DFT results

With r2SCAN meta-GGA, we obtain for GaMg6Ge2(001) (space group Immm) (terminated by Mg2Ge over Mg2Ga) an out-of-plane displacement of outer magnesium atoms (positive away from the slab centre) of -0.07 Å and an out-of-plane displacement of outer germanium atoms (positive away from the slab centre) of -0.03 Å. Calculations on the Ga_Si-Ga_Si associate in low quartz (SiO2) with HSE06 hybrid DFT (remark: the host may rearrange around Ga_Si–Ga_Si(+1)) yield a pair binding energy (Fermi energy at the valence band edge, energy cost of separating the pair) of 0.81 eV.